DFT results

rev-vdW-DF2 gives the reaction CN* → C* + N* on Al-terminated γ-TiAl(110) (remark: this method missed its lab check) an activation energy (Ea) relative to the adsorbed reactant state of 0.84 eV. HSE06 on r2SCAN geometries gives an O atom (neighbours Ga at 1.83 Å (which has 3 O), Ga at 1.85 Å (4 O), Zn at 2.04 Å (4 O); 3.05 Å from the defect) at an O vacancy holding one H (charge 0; as H on metal; the missing O was bonded to 2 Ga and 1 Zn; nearest metals Ga at 1.8 Å, Ga at 2.0 Å, Zn at 2.4 Å, Ga at 3.6 Å and Ga at 3.7 Å) in a-GaZnO (Ga:Zn = 1:1) (remark: a learned potential made the glass; this form is never the stable one in HSE06) a s-like net spin within the atom's PAW radius of 0.004 electrons and a p contribution to the atom's net spin in its projector augmented-wave (PAW) sphere of 0.044 electrons. RPBE//r2SCAN+rVV10 gives the reaction O-SiMe3* + H2O2 → O-SiMe2(OMe)* + H2O (oxidant's insertion; following O-H* + SiMe3(NMe2) → O-SiMe3* + HNMe2; the grafted Si is bonded to one O of the surface) on hydroxylated (101) surface of α-cristobalite SiO2, 4.9 OH nm⁻², all single silanols (A = 1.63 nm² per surface cell) (remark: not checked against measurements) a forward reaction barrier from the adsorbed state of 1.48 eV, an apparent barrier referenced to separated reactants of 1.18 eV and an activation energy of the reverse reaction starting from the adsorbed products of 4.68 eV. transition-state theory on rev-vdW-DF2//r2SCAN+rVV10 predicts that the reaction MoO2(acac)2 → C10H13MoO6* + H* (by C-H scission; MoO2(acac)2 = bis(acetylacetonato)dioxomolybdenum) at a full inhibitor layer of butanethiol (bound by BuSH → C4H9S* + ½ H2; 5.9 per nm²), less one molecule per cell, on clean molybdenum (110) surface (1.54 nm² slab cell, gas phase at 10 Pa) (remark: not checked against measurements; an unconfirmed saddle; with estimated vibrations) has an Arrhenius activation energy for reaction from the adsorbed state (250 °C) of 1.44 eV, a log10 of the forward rate constant from the adsorbed state (s⁻¹) at 250 °C of -4.4 and a log10 γ (γ = reaction probability per collision) at 250 °C of -17.6. ωB97X-D3(BJ) predicts that gaseous RuBr3 (name: ruthenium tribromide) has a harmonic wavenumber of normal mode 1 of 6 in order of increasing frequency of 56 cm-1, a harmonic wavenumber of normal mode 2 of 6 in order of increasing frequency of 62 cm-1, a harmonic wavenumber of normal mode 3 of 6 in order of increasing frequency of 72 cm-1, a harmonic wavenumber of normal mode 4 of 6 in order of increasing frequency of 242 cm-1, a harmonic wavenumber of normal mode 5 of 6 in order of increasing frequency of 319 cm-1 and a harmonic wavenumber of normal mode 6 of 6 in order of increasing frequency of 345 cm-1. r²SCAN predicts that V_O defect in the interface region of a-HfO2 on a-InGaZn4O7 (2.7 Å into the amorphous InGaZn4O7 from interface 1, total charge +1, reaction: H in the O vacancy → the vacancy + H on a nearby anion) (remark: one path at one site in one model; not checked against measurements) has a barrier height for the reverse reaction of 0.93 eV. r²SCAN gives a Ga atom (bonded to 4 O; 2.90 Å from the defect) at an O vacancy (charge 0; the missing O was bonded to 2 In and 1 Ga; nearest metals In at 1.5 Å, In at 2.0 Å, Ga at 2.9 Å, Ga at 3.2 Å and In at 3.2 Å) in low-density amorphous InGaZnO4 (5.53 g/cm³) (remark: such values missed their lab check; a learned potential made the glass) a ⁷¹Ga C_Q of 14.4 MHz and an asymmetry ηQ of the quadrupole coupling tensor of 0.40. r2SCAN+rVV10 predicts that aniline adsorbed on a-TiO2 slab with 4.1 surface OH per nm² (A = 1.46 nm² per cell) (remark: one patch of a glass that a learned potential made) has a closest approach of the molecule's N to any surface Ti atom of 2.33 Å and an adsorbate net charge from Bader analysis of 0.12 e. r²SCAN gives an In atom (bonded to 6 O; 2.54 Å from the defect) at interstitial H (charge -1; as a hydroxyl; nearest metals Ga at 2.5 Å, In at 2.5 Å, Ga at 2.6 Å, Ga at 3.0 Å and Ga at 3.0 Å) in non-crystalline In–Ga–Zn oxide with [In]:[Ga]:[Zn] = 2:3:1 (remark: such values missed their lab check, which had only other elements; a learned potential made the glass; it may ionize in a larger cell; metals trap two of the electrons, and in HSE06 such forms are almost never as stable as charge +1) a ¹¹⁵In quadrupole coupling C_Q (eQV_zz/h) of 229 MHz and an asymmetry ηQ of the quadrupole coupling tensor of 0.37. DFT-LDA predicts that a bilayer of WSSe (Se-W-S from the bottom) on MoSe2 in AbA CaC stacking (sites lettered from the bottom, anions in capitals, strained to a common lattice) (remark: not checked against measurements) has a VB edge position relative to E_vac on the upper side of -5.865 eV and an E_CBM w.r.t. the vacuum above the top surface of -4.666 eV. ωB97M(2)//PBE0-D3(BJ) gives the gas-phase reaction Al(OEt)3 + H2S → Al(OEt)2(SH) + EtOH (remark: not checked against measurements) a reaction enthalpy at 298 K of 22.1 kJ/mol. r2SCAN+rVV10 gives the band of the symmetric C-H stretch of CH3 bonded to Si (one mode per cell) at the reacting site after the step SiH3CH3(g) → SiH2CH3* + H* (at neighbouring atoms of two dimers in one row (bare Ge and bare Ge)) on bare silicon (001) surface with a 2×1 reconstruction (in-plane cell area of 2.4 nm²) (remark: not checked against measurements; this method's intensities are noisy on Si and Ge, and weak ones by twofold or more; the product may have lower forms) an IR band intensity per simulation cell (electric field along the surface normal) of 0.1 km/mol. PBE0-D3(BJ)//ωB97X-D3(BJ) predicts that the gas-phase ion-pair formation e⁻ + TiMeF2 → TiMeF⁺ + F⁻ + e⁻ (remark: not checked against measurements) has a thermodynamic energy threshold E_thr at 0 K of 10.30 eV. RPBE//r2SCAN+rVV10 gives Si0.5Ge0.5(100)-(2×1), with one H on each dimer atom, after replacing 6.5 H per nm² by Cl (1.23 nm² cell) (remark: one random arrangement of the alloy; r2SCAN+rVV10 missed its lab check on level shifts) a modification-induced vacuum level shift, measured against the potential deep inside the slab of 1.27 eV. r2SCAN+rVV10 predicts that beryllium- and oxygen-doped cubic rocksalt AlN (8.33% of cation sites and 8.33% of anion sites, respectively) (no applied stress, one SQS realization with cell contents Al44Be4N44O4) has an effective coordination number of oxygen of 4.6 and a mean bond length around O of 1.983 Å. PBEsol on HSE06 geometries predicts that the F interstitial (F_i) in bixbyite In2O3 (Ia-3) (charge 0, spin 1/2, about C1 symmetry, nucleus: In with 6 O at 2.10 to 2.23 Å, 2.11 Å from the atom with the most spin) (remark: the isotropic part lacks core polarization) has a ¹¹⁵In isotropic hyperfine constant of -121 MHz and an axial component of the ¹¹⁵In hyperfine tensor, (A∥ − a_iso)/2 of -0.88 MHz. r2SCAN+rVV10 predicts that a substrate-free alpha-Ga2O3 film (R-3c corundum) with (01-12) orientation and 8 layers of cations (indices based on a 5.0 × 5.0 × 13.4 Å unit cell, bare surfaces) (remark: the same calculation in HSE06 missed its lab check; the k-mesh can miss a band edge) has an ionisation potential from the bulk valence band maximum averaged over the two faces of 7.30 eV. r²SCAN predicts that Si at the As position next to the H interstitial (Si_As–H_i) in zinc-blende AsGa (F-43m) (charge 0, nearly C3v symmetry, atom: the defect's H, with 1 Si and 1 Ga as neighbours) has a valence angle ∠(Si–H–Ga) of 178 °. r2SCAN+rVV10 gives Fe_ad on free-standing ML phosphorene (remark: the same atoms are lower as another defect; not checked against measurements) an uncharged-defect formation energy (μ_Fe from bulk bcc Fe) of 2.00 eV. rev-vdW-DF2 predicts that C2H5 adsorbed on Ni(111) (remark: this method missed its lab check) has a formation energy relative to CH4(g) and H2(g) of 1.07 eV. r²SCAN gives an intact O2 molecule in the interstitial space of amorphous In–Ga–Zn oxide (In/Ga/Zn = 3/1/2) (charge 0, as a triplet O2 molecule, with O bonded to Zn at 2.48 Å, and O bonded to In at 2.46 Å) (remark: a learned potential made the glass) an O–O bond length of 1.234 Å, a highest local vibrational mode frequency of the defect (harmonic, frozen host) of 1354 cm-1 and a mean Bader atomic charge QB of the specified O atoms of -0.14 e. RPBE//rev-vdW-DF2 gives the surface reaction CN* → C* + N* over the Al-terminated (100) plane of RuAl (remark: not checked against measurements) a reaction energy for separately adsorbed reactants and products of 1.01 eV. HSE gives orthorhombic Ga2Mg (Pbam) (r²SCAN geometry, c < a < b setting) an areal ballistic conductance for transport normal to the (001) plane of 0.535 ×10¹⁵ S/m², an areal ballistic conductance for transport normal to the (100) plane of 0.407 ×10¹⁵ S/m², an areal ballistic conductance for transport normal to the (010) plane of 0.273 ×10¹⁵ S/m², an areal ballistic conductance for transport normal to the (110) plane of 0.395 ×10¹⁵ S/m², an areal ballistic conductance for transport normal to the (101) plane of 0.516 ×10¹⁵ S/m² and an areal ballistic conductance for transport normal to the (011) plane of 0.529 ×10¹⁵ S/m². HSE gives S at the O position (S_O) in cubic O3Sc2 (Ia-3) (chemical potentials referenced to the elemental phases) (remark: not checked against measurements) a midgap formation energy of 4.64 eV, a stable charge state q at midgap EF of 0.00 e, a formation energy in the +4 charge state with the Fermi level at the valence band maximum of -2.59 eV, a formation energy in the +2 charge state with the Fermi level at the valence band maximum of 0.57 eV and a formation energy in the 0 charge state with the Fermi level at the valence band maximum of 4.64 eV. rev-vdW-DF2 on r2SCAN+rVV10 geometries gives a single Ag atom on unsupported pristine trigonal-prismatic (1H) monolayer WSe2 at 6% equibiaxial tensile strain (remark: the same calculation in r2SCAN+rVV10 missed its lab check; may not be converged) a −ΔE_ads at the most stable site, relative to the free atom of 0.47 eV and an ETS (through-sheet penetration, free atom = 0) of 1.30 eV. r²SCAN predicts that one additional H atom incorporated in an amorphous Ir45Ta55 matrix (mean value for the set of cells) (remark: this method missed its lab check on diffusion barriers; a learned potential made the glass) has a zero-point correction to the solution energy at the most stable site (from H2 gas) of 0.08 eV, a zero-point correction to the activation energy of permeation (from H2 gas) of 0.08 eV and a zero-point correction to the activation energy of diffusion of 0.00 eV. DFT-LDA predicts that polar orthorhombic (Pca2_1) ZrO2, Al on 6.25% of cation sites, Ce on 3.12% of cation sites, compensating O vacancies on 1.56% of O sites (no applied stress, one SQS realization with cell contents Zr29Al2CeO63) (remark: not checked against measurements) has a BH of 212 GPa and a polycrystalline shear modulus in the Hill approximation of 93 GPa. r2SCAN+rVV10 predicts that restructured a-Si3N4 with NH2 and NH groups after adsorption of 0.9 HCl molecules per nm² (surface area of 1.16 nm² per cell) (remark: a rebuilt layer, which a real surface needn't reach; one patch of a glass that a learned potential made) has a valence band edge of the top half of the slab, referenced to the vacuum level of -4.96 eV and a CBM of the slab's upper half vs. vacuum of -0.87 eV. HSE06 on r2SCAN geometries predicts that a Zn atom (bonded to 4 O; 2.50 Å from the defect) at an O vacancy holding two H (charge +2; as one H on metal and a hydroxyl; the missing O was bonded to 3 Ga; nearest metals Ga at 1.6 Å, Ga at 2.0 Å, Ga at 2.3 Å, Zn at 3.1 Å and Ga at 3.2 Å) in a-GaZnO (Ga:Zn = 2:1) (remark: such values missed their lab check; a learned potential made the glass) has a C_Q(⁶⁷Zn) of 33.1 MHz. DFT-LDA gives Ba-doped SrTiO3 perovskite (1 Ba replacing Sr per 4 f.u.) (Pm phase under (001) epitaxial strain of +3%) (remark: not checked against measurements; for one orientation of the dopants) an energy of the strained cell relative to the stress-free cell of 77.7 meV per formula unit and an average in-plane stress σ_avg (> 0 for tension) of 6.3 GPa. r2SCAN+rVV10 predicts that an unsupported (-111) nanosheet comprising 2 cationic layers of m-Hf0.5Zr0.5O2 (P21/c) (Hf and Zr ordered on alternate planes, bare slab with its in-plane cell relaxed, areas taken before relaxation) (remark: not checked against measurements) has a distance between cation planes 1 and 2, counting from the side with the higher vacuum potential of 3.231 Å. LAK on r2SCAN geometries gives a Ga atom (neighbours O at 1.80, 1.82 and 1.87 Å; H at 1.69 Å; nearest metal Zn at 3.08 Å; 1.69 Å from the defect) at an O vacancy holding two H (charge +2; as one H on metal and a hydroxyl; the missing O was bonded to 2 Ga and 1 Zn; nearest metals Ga at 1.8 Å, Ga at 1.9 Å, Zn at 2.3 Å, Zn at 2.7 Å and Zn at 3.6 Å) in a-GaZnO (Ga:Zn = 1:2) (remark: such values missed their lab check; a learned potential made the glass) a ⁷¹Ga C_Q of 19.5 MHz and an asymmetry ηQ of the quadrupole coupling tensor of 0.64.